Calculations on Co₃PtZr₂Ge₄ (P-4m2, No. 115) with SCAN yield a calculated band gap of 0.00 eV.
With AM05, we obtain for Ta₂YLaO₈ (Cm, No. 8) ((1,1) superlattice) a calculated band gap of 3.39 eV.
With HSE06 hybrid DFT, we obtain for BaSrLa2N2O2 (R3m) (2 + 2 superlattice) a calculated band gap of 2.04 eV.
Calculations on a 2D sheet of Sb₂SSe₂ (parallel-stacked bilayer, Se on top of S) with optB88-vdW yield a calculated band gap of 0.41 eV.
Calculations on a 2D sheet of SrH₂S₂ (double layer, interlayer rotation 180°, H at the S top site) with DFT-LDA yield a calculated band gap of 3.39 eV.
With DFT (PBEsol), we obtain for SnAuAgO₂ (C2/c, No. 15) a calculated band gap of 0.34 eV.
Calculations on AlPd (Pnma, No. 62) with r2SCAN meta-GGA yield a calculated band gap of 0.00 eV.
Calculations on Cr₂W (Fd-3m, No. 227) with DFT (PBEsol) yield a calculated band gap of 0.00 eV.